* monoclinic In5As3S3 (space group Pm, monoclinic), neutral In monovacancy (next to 3 As and 1 S), 33-atom simulation cell: optB88-vdW (remark: doubtful: the moment doesn't fit the electron count, so bands are partly filled on this k-mesh) computed electronic gap between occupied and empty levels 0.000 eV
* trigonal HgZn3S2Se2 (space group P3m1, trigonal): DFT-PBEsol computed electronic gap between occupied and empty levels 0.143 eV